Calculated properties

r2SCAN+rVV10 predicts that Al1 Na1 Te2 in I4/mcm (absolute temperature 300 K) has a κ_lat of 1.0 W/mK, a monoisotopic lattice thermal conductivity of 1.0 W/mK, a lattice thermal conductivity of a polycrystal with 100 nm grains of 0.90 W/mK, a thermal diffusivity of the lattice of 0.74 mm²/s, a volumetric specific heat at constant volume of 1.37 MJ/(m³ K) and a heat-capacity-weighted mean anharmonic linewidth relative to frequency (%) of 6.8.
r2SCAN + spin-orbit coupling gives holes in ordered Mg0.25Hg0.75Se in P-43m (remark: The undoped crystal's own electrons and holes change the coefficient by 10 μV/K or more up to 10¹⁸ per cm³ at 300 K, up to 10¹⁹ at 600 K and up to 10²⁰ at 900 K, and the second set's often at heavier doping and lower temperature too. Those values, of which some even have their sign reversed, hang on the gap, and on giving electrons and holes the same relaxation time. r2SCAN usually makes a gap too narrow. HSE06 gives these bands a gap of 0.65 eV) a thermopower at 600 K for a doping level of 1e+18 cm⁻³ of -106 μV K⁻¹, a thermopower at 600 K for a doping level of 1e+19 cm⁻³ of 339 μV K⁻¹, a thermopower at 600 K for a doping level of 1e+20 cm⁻³ of 244 μV K⁻¹ and a thermopower at 600 K for a doping level of 1e+21 cm⁻³ of 108 μV K⁻¹.